{"compound": "aqueous [Cu(CH2N5)(H2O)]", "system": "linear, singlet, ligand bound by 1 ring N; ligand, in any protonation state: 5-aminotetrazolate", "method": "B3LYP-D4/C-PCM with no outer waters", "copper–ring nitrogen bond length [Å]": 1.872, "Cu–O(water) bond distance [Å]": 1.920}
{"compound": "aqueous [Cu(C2H2N3)(H2O)5]⁺", "system": "octahedral, doublet, ligand bound by 1 ring N; ligand, in any protonation state: 1,2,4-triazole", "method": "B3LYP-D4/C-PCM with no outer waters", "copper–ring nitrogen bond length [Å]": 1.948, "length of the shortest Cu–OH₂ bond [Å]": 2.024, "maximum Cu–O(water) bond length [Å]": 2.352}